Computed values

We ran r2SCAN+rVV10 on ruthenium at the germanium position in cristobalite-like GeSe2 (space group I-42d, #122) (remark: the spin is unsure) and found that its unpaired electron count at charge +1 is 1, its unpaired electron count at charge 0 is 0.0, its unpaired electron count at charge -3 is 1, its local magnetic moment on the Ru atom in charge state +1, within its PAW sphere is 0.44 Bohr magnetons and its local magnetic moment on the Ru atom in charge state -3, within its PAW sphere is 0.62 Bohr magnetons.
When nickel at the titanium position in macedonite (PbTiO3) is calculated with r2SCAN, the unpaired electron count at charge +1 is 1, the unpaired electron count at charge -2 is 2, the local magnetic moment on the Ni atom in charge state +1, within its PAW sphere is 0.87 Bohr magnetons and the local magnetic moment on the Ni atom in charge state -2, within its PAW sphere is 1.64 Bohr magnetons.
We ran r2SCAN on Sr on Ga's site in GaAl3P4 (space group P-43m) (an ordered alloy) (remark: the spin is unsure) and found that its unpaired electron count at charge +1 is 2, its unpaired electron count at charge 0 is 1, its unpaired electron count at charge -1 is 0.0, its local magnetic moment on the Sr atom in charge state +1, within its PAW sphere is 0.11 Bohr magnetons and its local magnetic moment on the Sr atom in charge state 0, within its PAW sphere is 0.05 Bohr magnetons.
When zirconium at the magnesium position in cubic ordered Mg0.75Cd0.25Te (space group P-43m, #215) (chemically ordered alloy) is calculated with r2SCAN+rVV10 (remark: the spin is unsure), the unpaired electron count at charge +2 is 0.0, the unpaired electron count at charge +1 is 1, the unpaired electron count at charge 0 is 2, the local magnetic moment on the Zr atom in charge state +1, within its PAW sphere is 0.66 Bohr magnetons and the local magnetic moment on the Zr atom in charge state 0, within its PAW sphere is 1.20 Bohr magnetons.
We ran r2SCAN on platinum at the boron position in zinc-blende BP (remark: the spin is unsure) and found that its unpaired electron count at charge +2 is 1, its unpaired electron count at charge +1 is 0.0, its unpaired electron count at charge 0 is 1, its unpaired electron count at charge -1 is 0.0, its local magnetic moment on the Pt atom in charge state +2, within its PAW sphere is 0.25 Bohr magnetons and its local magnetic moment on the Pt atom in charge state 0, within its PAW sphere is 0.26 Bohr magnetons.
We ran r2SCAN on cadmium at the hafnium position in tetragonal HfSiO4 (space group I4_1/amd, #141) and found that its unpaired electron count at charge 0 is 0.0, its unpaired electron count at charge -1 is 1 and its unpaired electron count at charge -2 is 0.0.